Simulation summary

Formula & Symmetry & Functional & Total magnetic moment per atom [Bohr magnetons per atom] \\
\hline
ZrMnGa5 & P4/mmm & r2SCAN meta-GGA & 0.00 \\